DFT results

Compound & Symmetry & System & Functional & Mean distance to the nearest neighbour [Å] & Distance between the film's outermost nuclei [Å] & Shortest distance between two atoms [Å] \\
\hline
trigonal Al$_{5}$GaN$_{6}$ & P31m, trigonal & (10$\bar{1}$0) slab, t$_{film}$ = 4.7 Å & r²SCAN & 1.822 & 3.209 & 1.785 \\
MoSi2-type Ti$_{2}$Pd & - & (110) slab, t$_{film}$ = 6.6 Å & GGA-PBE & 2.682 & 4.306 & 2.658 \\